Calculated properties

Within LDA, Al1 Cu2 Ni1 in P2/m, no. 10 is found to have a N(E) within ~0.2 eV of E_F of 0.442 states/eV per atom and a mean Fermi speed of 5.507 10⁵ m/s.
Within PBE, SrGaSnH in P3m1 is found to have a calculated VBM–CBM gap of 0.42 eV.
tr3-CaSi2 (at 4 GPa) was studied in PBEsol (remark: doubtful), where its ω_p (basal plane) equals 2.225 eV.
Within LDA, zinc-blende ZnS in F-43m (+4.5% shear strain between [001] and [110]) is found to have a strain energy E_s of 6.101 meV atom⁻¹ and a τ_shear of 2.325 GPa.